Computed values

HfGe3O8 [C2/m]
functional: optB86b-vdW+U
electron effective mass m*: 0.27 m_e